{"formula": "rock salt lead selenide", "sg": "Fm-3m", "xc": "GW (G₀W₀@PBEsol)", "theoretical band-gap energy [eV]": 0.6, "experimental value": "band gap = 0.28 eV (300 K)"}
{"formula": "MgPbSe2", "sg": "R-3m", "xc": "GW (G₀W₀@PBEsol)", "theoretical band-gap energy [eV]": 1.3}
{"formula": "CaPbTe2", "sg": "P4/mmm", "xc": "HSEsol", "theoretical band-gap energy [eV]": 1.4}
{"formula": "Ti (titanium)", "sg": "P6/mmm", "case": "-0.5% uniaxial deformation along [1-100]", "xc": "DFT (LDA)", "theoretical band-gap energy [eV]": 0.0, "experimental value": "unstrained Ti (P63/mmc): band gap = 0 eV (a metal, no gap)"}
{"formula": "Hg2Ge", "sg": "Fm-3m", "xc": "DFT (LDA)", "theoretical band-gap energy [eV]": 0.0}
{"formula": "cubic CsGeBr3", "sg": "Pm-3m", "case": "on the lattice of CsCdBr3", "xc": "HSE06@PBE", "theoretical band-gap energy [eV]": 0.9}
{"formula": "strontiofluorite (strontium fluoride)", "case": "at p = 3 GPa", "xc": "HSE06@PBE", "theoretical band-gap energy [eV]": 9.4}
{"formula": "ZrPtGe", "sg": "F-43m", "case": "at p = 6 GPa", "xc": "HSE06@PBE", "theoretical band-gap energy [eV]": 1.5}